Crystal	Symmetry	System	Functional	Remark	Result
Al(C2H5)2F adsorbed on Al/Co-terminated CoAl(110)	-	-	detailed balance with unit sticking on optB88-vdW//rev-vdW-DF2	the same calculation in rev-vdW-DF2 missed its lab check on binding energies; some starts fell apart, so it may be short-lived	log10 of the desorption rate constant in s⁻¹ (200 °C) 0.5; log10 of the desorption rate constant in s⁻¹ (300 °C) 3.7; log10 of the desorption rate constant in s⁻¹ (400 °C) 5.9
α-Ga2O3	R-3c, rhombohedral	Ga-site C (C_Ga), 1E20 defects/cm3 of charge +1, C relaxes away from the ideal site, no phonon scattering by carriers, direction-averaged	HSE06 (partly with r2SCAN force constants) + T-matrix and Boltzmann transport	the same calculation in r2SCAN missed its lab check on dopants that give free carriers; the defect's scattering is probably a little low	lattice thermal conductivity at 300 K (with only the defect's force-constant change) 11.7 W/(m K)
gas-phase reaction ZnCl(OCH2CF3) → ZnCl + OCH2CF3	-	-	CCSD(T)//PBE0-D3(BJ)	not checked against measurements	bond dissociation enthalpy at 298 K 385.7 kJ/mol
PdAl	P2_13, cubic	complex of one Al atom on an Pd site and one Pd vacancy	DFT-PBEsol	not checked against measurements	binding energy (positive if they attract) (Pd vacancy and Al on Pd's site) 0.09 eV
amorphous InGaZnO4 of low density (4.75 g/cm³)	-	O atom (bonded to 1 In, 1 Ga and 1 Zn; 3.51 Å from the defect) at interstitial H (charge -1; as H on metal; nearest metals Ga at 1.6 Å, In at 2.9 Å, Zn at 2.9 Å, In at 3.1 Å and Zn at 3.1 Å)	DFT-r2SCAN	such values missed their lab check; a learned potential made the glass; the structure isn't a minimum in HSE06; usually not the lowest form at this charge; includes a lasting rearrangement of the glass	quadrupole coupling C_Q of ¹⁷O 5.02 MHz; field-gradient asymmetry η 0.46
aqueous cleavage of the Si-O bond of Si(OH)-O at a corner of the prism Si6O9, on the edge between its two triangles, whose other corners bear H (a cluster model of SiO2) by OH⁻	-	3 additional explicit water molecules, 1 M etchant, associative mechanism	ωB97M-V/SMD//B3LYP-D4	this method missed its lab check	gas-phase electronic part of the Gibbs energy barrier at 25 °C 50.0 kJ/mol; continuum solvation part of the Gibbs energy barrier at 25 °C 12.9 kJ/mol; zero-point part of the Gibbs energy barrier at 25 °C -2.1 kJ/mol; thermal enthalpy part of the Gibbs energy barrier at 25 °C -4.3 kJ/mol; entropic (-TΔS) part of the Gibbs energy barrier at 25 °C 10.7 kJ/mol
CHCHCHCHCHO adsorbed on Co(0001)	-	-	rev-vdW-DF2	-	net Bader charge on the adsorbate -1.16 e; work function change on adsorption (one adsorbate per 0.85 nm²) -0.62 eV; highest harmonic wavenumber of the adsorbate 3056 cm-1
Cu(111) with adsorbed CuI	-	-	r2SCAN+rVV10//rev-vdW-DF2	the same calculation in rev-vdW-DF2 missed its lab check on binding energies	harmonic free energy of adsorption at 10 Pa (200 °C) -1.93 eV; harmonic free energy of adsorption at 10 Pa (300 °C) -1.69 eV; harmonic free energy of adsorption at 10 Pa (400 °C) -1.46 eV
(110)-oriented Si with Cl surface termination	-	band of the antisymmetric Si-Cl stretch of Cl bonded to Si (2 modes per cell) at the reacting site after the step SiCl2(g) + Cl* → SiCl3* (at a surface Si atom), simulation cell of 1.3 nm²	rev-vdW-DF2	not checked against measurements; the product may have lower forms	infrared intensity (per cell, field normal to the surface) 0.0 km/mol
interstitial Na in amorphous Y2Si2O7	-	charge q = +1, EF − E_VBM = Eg/2, mean of the per-cell minimum-energy sites	r2SCAN+rVV10 on r2SCAN geometries	not checked against measurements; a learned potential made the glass; the glass settled further in some cells	solution energy (against bulk Na) -2.16 eV; solution energy (against a free Na atom) -3.29 eV
the reaction CCC* → C2* + C* on Si-terminated ZrSi2(021) (axes c < a < b)	-	-	r2SCAN+rVV10//rev-vdW-DF2	the same calculation in rev-vdW-DF2 missed its lab check; the surface itself rearranges	activation barrier from the adsorbed reactant 1.51 eV
iridium monovacancy on the mixed iridium–silicon termination of MnP-type IrSi(010)	-	without surface reconstruction	DFT-PBEsol	the same calculation in r2SCAN missed its lab check on pure metals' adatoms; the perfect crystal would probably distort at 0 K; a lower path may exist; this ideal face wouldn't be stable in equilibrium; the crystal distorts easily, so it may depend on the cell; may not be converged with the cell's size	activation energy of diffusion, formation plus migration (along [100], stoichiometric crystal at 300 °C) 1.92 eV; activation energy of diffusion, formation plus migration (across [100], stoichiometric crystal at 300 °C) 3.29 eV
SrAl2H2	P-3m1	r2SCAN structure	DFT-PBEsol	-	product ρλ of resistivity and mean free path (constant mean free path, along a) 85.5 ×10⁻¹⁶ Ω m²; product ρλ of resistivity and mean free path (constant mean free path, along c) 115 ×10⁻¹⁶ Ω m²; product ρλ of resistivity and mean free path (constant mean free path, from the conductivity's mean over directions) 93.4 ×10⁻¹⁶ Ω m²
Ta(HI)N adsorbed on (10-11)-oriented ε-TaN terminated by nitrogen atoms	-	-	rev-vdW-DF2	this method missed its lab check	formation energy (against Ta(s), HI(g), NH3(g) and H2(g)) -1.19 eV
dissociative electron ionization of gaseous FeH2(CO)2 to CO, rearranged FeH2(CO)⁺ and 2e⁻	-	-	PBE0-D3(BJ)//ωB97X-D3(BJ)	not checked against measurements	thermochemical threshold energy at 0 K 7.98 eV
gaseous TiHF	-	name: fluorohydridotitanium	ωB97M-V//ωB97X-D3(BJ)	a ground state's spin is unsure; spin-contaminated	change in the anion's energy on relaxing from the neutral's geometry -0.01 eV